Computed values

Formula & Space group & Functional & Remark & Stiffness matrix element C11 [GPa] & Stiffness matrix element C12 [GPa] & Stiffness matrix element C13 [GPa] & Stiffness matrix element C33 [GPa] & Stiffness matrix element C44 [GPa] \\
\hline
rhombohedral Br2 H1 K1 & R$\bar{3}$m, rhombohedral & vdW-DF-cx & - & 10.08 & 10.72 & 11.31 & 23.84 & -1.71 \\
tetragonal Mo-Ag-Zn compound MoAgZn$_2$ & P4/mmm, tetragonal & PET-OMat-S (machine-learned potential) & - & 239.9 & 64.03 & 86.64 & 152.0 & 59.04 \\
tetragonal Al2 Cu2 Ir1 Pt1 Ti2 & P$\bar{4}$m2, tetragonal & SevenNet-0 (machine-learned potential) & doubtful: it relaxed to a cell whose proportions differ from the given one's by over 8% & 203.7 & 134.2 & 165.7 & 193.2 & 38.21 \\
tetragonal O4 Sb1 Ta1 & I4$_1$/a, tetragonal & MACE-MPA-0+D3(BJ) (machine-learned potential) & doubtful: the cell is unstable against strain in DFT & 177.3 & 144.6 & 70.84 & 183.5 & 6.21 \\